## Mn2Rh6B (Fm-3m), (111) surface, 13.4 Å film
PBEsol results
magnetization M: 0.81 Bohr magnetons per atom

## YCo2Zn (R3m, no. 160)
PBEsol+DMFT results
largest long-lived d-shell local moment in the paramagnetic state: 0.520 Bohr magnetons
instantaneous d-shell moment (maximum over sites): 1.474 Bohr magnetons
m*/m_band: 1.791

## KScTi2O6 (C2/c, no. 15), (001) slab, 5.9 Å film
HISS results
ionization potential (IP): 7.38 eV

## CoPtPdNi (I-4m2, no. 119), (100) slab, 7.5 Å film
PBEsol results
γ_surf: 2.33 J/m²

## K2Na2ThO4 (C2/m, no. 12)
PBEsol results
K_0: 45 GPa

## K2TlBr3 (Immm, no. 71), (001) slab, 7.0 Å film
HSE12 results
theoretical electronic band gap: 4.40 eV

## L12 Pt3Ag (Pm-3m), As substituting for Ag, 1 in 8
r2SCAN+SOC results
substitution energy E_sub: 0.00 eV

## Ac2MnNiO6 (C2/m, no. 12), substitutional Ge on the Mn site (GeMn), 1 in 4
r2SCAN results
total magnetic moment per cell: 17 Bohr magnetons
largest local spin magnetic moment μ_spin: 2.797 Bohr magnetons

## iridium monoboride (IrB), (100) surface slab, about 8 Å thick, with Rh for the outermost Ir
HSE03 results
WF: 5.04 eV

## Ti5NbZn6 (Immm)
HSEsol results
remark: doubtful
magnetization M: 0.33 Bohr magnetons per atom

## Fe2CoNi3 (P-3m1, no. 164), (11-20) slab, 7.4 Å film
PBEsol results
WF: 4.40 eV

## Ir3InB (Pm-3m, no. 221), neutral In vacancy defect (VIn), 40-atom cell
LDA results
D(E) averaged from about 0.4 eV below to about 0.4 eV above E_F: 0.463 states/eV per atom

## Ba2MnO4 (I4/mmm, no. 139), (001) slab, 13.1 Å film
vdW-DF-cx results
remark: not the ground state
magnetization M: 0.43 Bohr magnetons per atom

## GeSbTe (Pnna, no. 52)
r2SCAN+D3(BJ) results
average volume per atom: 32.5 A^3/atom

## Pd4In3 (R-3, no. 148), substitutional Sn on the In site (SnIn), 1 in 12
r2SCAN results
D(E) averaged from about 0.4 eV below to about 0.4 eV above E_F: 0.327 states/eV per atom

## PdZrAs2 (P4/nmm), (100) surface, 13.5 Å film
HSE06 results
remark: doubtful: it includes the strain energy of another functional's geometry
γ_surf: 1.35 J/m²

## Cd2Sn2PAs3 (C2, no. 5)
LDA results
remark: doubtful: it includes the strain energy of another functional's geometry
formation energy: -0.07 eV atom⁻¹

## WTiO4 (Pmc21, no. 26), (110) slab, 7.2 Å film
BLYP results
electron affinity (EA): 4.30 eV

## Pt3Al (Pm-3m, no. 221), (311) slab, 5.8 Å film
PBEsol results
remark: doubtful: the cells may differ in a second way, such as a distortion that only some of them made, so their differences needn't come from the stated change
γ_surf: 2.24 J/m²

## Ru6GeSi5 (Pmmm), neutral Si vacancy (site 1 of 3), 24-atom cell
BLYP results
D(E) averaged from about 0.4 eV below to about 0.4 eV above E_F: 0.366 states/eV per atom

## alpha-Cu3V2O8 (P-1), Ag substituting for Cu (5-fold site), 1 in 6
PBEsol0 results
theoretical HOMO-LUMO energy gap ΔE_HL: 2.617 eV
total magnetic moment per cell: 4 Bohr magnetons
largest local spin magnetic moment μ_spin: 0.744 Bohr magnetons

## ordered PbS0.2Te0.8 (R-3m, no. 166), (11-20) slab, 4.5 Å film
HSE06 results
γ_surf: 0.17 J/m²

## NaLaOsH6 (F-43m, no. 216), substitutional Ba on the Na site (BaNa), 1 in 8
HSE06 results
theoretical widest gap in the density of states around E_F: 3.464 eV
theoretical HOMO-LUMO energy gap ΔE_HL: 0.000 eV

## ordered Hf0.25Ti0.75N (I4/mmm, no. 139), neutral Ti-on-Hf antisite defect (TiHf), 32-atom cell, from the pure elements
MACE-MPA-0 (machine-learned potential) results
defect formation energy: 0.08 eV

## CaBiO2I (I4mm, no. 107)
HSE06 results
average volume per atom: 21.6 A^3/atom

## SrIrIn6 (Pmma, no. 51), neutral Sr vacancy defect (VSr), 32-atom cell, from the pure elements
PET-OMat-S (machine-learned potential) results
defect formation energy: 1.87 eV

## H8CdCuO4Cl4 (P-1, no. 2), neutral H vacancy defect (VH) (site 3 of 4), 36-atom cell, from the pure elements
MACE-MPA-0 (machine-learned potential) results
defect formation energy: 2.39 eV

## titanium(IV) oxide(B), substitutional As on the O site (AsO) (site 2 of 4), 1 in 24
DD-r2SCANH results
theoretical widest gap in the density of states around E_F: 2.194 eV
theoretical HOMO-LUMO energy gap ΔE_HL: 1.896 eV
total magnetic moment per cell: 1 Bohr magnetons
largest local spin magnetic moment μ_spin: 0.676 Bohr magnetons
experiment: TiO2 (TiO2 (B), C2/m): band gap = 3.0 eV (n-type)

## Fe2Pt4Ni3 (C2/m, no. 12), (100) slab, 7.8 Å film
HSE06 results
remark: doubtful: it includes the strain energy of another functional's geometry
γ_surf: 1.85 J/m²

## ScHfPt6 (P4/mmm, no. 123), neutral Hf vacancy defect (VHf), 32-atom cell, from the pure elements
PET-OMat-S (machine-learned potential) results
defect formation energy: 5.10 eV

## HfGa2 (Cmmm), neutral Hf vacancy, 36-atom cell
SCAN+rVV10 results
D(E) averaged from about 0.4 eV below to about 0.4 eV above E_F: 0.348 states/eV per atom

## NbTeS (P2/m, no. 10)
LDA results
remark: doubtful: it includes the strain energy of another functional's geometry
mixing enthalpy with respect to P-3m1 NbTe2 and P-3m1 NbS2: -10.90 meV per atom